Calculated properties

[ωB97M-V//ωB97X-D3(BJ)] gaseous IrMe, name: methyliridium: Ir 5d share of the extra electron's orbital in the relaxed anion = 97 %, root-mean-square radius of the extra electron's orbital in the relaxed anion = 1.2 Å
[ωB97M-V//ωB97X-D3(BJ)] gaseous Ir(NH2), name: amidoiridium: Ir 5d share of the extra electron's orbital in the relaxed anion = 81 %, N 2p share of the extra electron's orbital in the relaxed anion = 10 %, share of the extra electron's orbital in the relaxed anion that lies outside the free atoms' occupied shells = 4 %, root-mean-square radius of the extra electron's orbital in the relaxed anion = 1.4 Å
[ωB97M-V//ωB97X-D3(BJ)] gaseous Ir(C2H4)2, name: bis(ethylene)iridium: Ir 5d share of the extra electron's orbital in the relaxed anion = 82 %, Ir 6s share of the extra electron's orbital in the relaxed anion = 12 %, root-mean-square radius of the extra electron's orbital in the relaxed anion = 1.3 Å
[ωB97M-V//ωB97X-D3(BJ)] gaseous IrCl(PF3)2, name: chlorobis(trifluorophosphine)iridium: Ir 5d share of the extra electron's orbital in the relaxed anion = 42 %, P 3s share of the extra electron's orbital in the relaxed anion = 18 %, P 3p share of the extra electron's orbital in the relaxed anion = 15 %, Cl 3p share of the extra electron's orbital in the relaxed anion = 9 %, F 2p share of the extra electron's orbital in the relaxed anion = 7 %, share of the extra electron's orbital in the relaxed anion that lies outside the free atoms' occupied shells = 8 %